Computed values

thermal ALD of RuSi on Ru/Si-terminated CsCl-type RuSi(110) from Ru(chd)(CO)3, then SiH3Cl, doses: 10 Pa for 2 s then 100 Pa for 10 s, with 5 s purges, chd: 1,3-cyclohexadiene; a mean-field microkinetic model on optB88-vdW//rev-vdW-DF2 (worse than guessing on published processes) (remark: this model missed its lab check; growth from the precursor alone may be false; the model has no sink for the precursor's carbon, so any that stays limits growth; some by-products' volatility is assumed; saturation is unsure, as dense layers rebuild the surface; no growth of RuSi, with solid C favoured; that may be false, as this functional puts deposition too far uphill); net Ru growth per cycle at 100 °C 0.00 atoms/nm²; net Si growth per cycle at 100 °C 0.00 atoms/nm²; net Ru growth per cycle at 200 °C 0.00 atoms/nm²; net Si growth per cycle at 200 °C 0.00 atoms/nm²
Ru-on-Ru(0001) thermal ALD (Ru(η4-C4H6)(PhEt) → O2 → CH3OH), doses: 10 Pa for 2 s then 100 Pa for 10 s then 100 Pa for 10 s, with 5 s purges, PhEt: ethylbenzene; a mean-field microkinetic model on r2SCAN+rVV10//rev-vdW-DF2 (worse than guessing on published processes) (remark: this model missed its lab check; the precursor already loosens a ligand as it lands; the model has no sink for the precursor's carbon, so any that stays limits growth; no growth of Ru, with solid RuO2 favoured; that may be false, as this functional puts deposition too far uphill); net Ru growth per cycle at 100 °C 0.00 atoms/nm²